DFT results

ωB97M-V//r2SCAN+rVV10 predicts that the reaction O-H* + O-SiH2(NHtBu)* → (O)2SiH2* + tBuNH2 (later ligand exchange; following O-H* + SiH2(NHtBu)2 → O-SiH2(NHtBu)* + tBuNH2; the grafted Si is bonded to one O of the surface) on amorphous SiO2 with 4.1 OH per nm² (1.45 nm² cell) (remark: r2SCAN+rVV10 missed its lab check on barriers; may be largely strain; one patch of a glass that a learned potential made; the path ends above the lowest product, and the step's own rise may be far lower) has an overall activation energy, largest rise from any state to a later one, with desorption included of 0.82 eV.